1. zinc blende gallium monoarsenide, Ga-on-As antisite neighboring a Ga-on-As antisite, charge -1, spin 1/2, about C1 symmetry, nucleus: As with 4 Ga at 2.45 to 2.47 Å, 3.99 Å from the atom with the most spin: HSE06 (remark: sensitive to the k-mesh) ⁷⁵As nuclear quadrupole coupling constant -10.9 MHz, asymmetry parameter of the electric-field-gradient (EFG) tensor 0.50, local spin population from Voronoi analysis 0.036 electrons, local s-channel spin population (PAW-sphere projection) 0.001 electrons, site-projected net spin of p character (PAW sphere) 0.021 electrons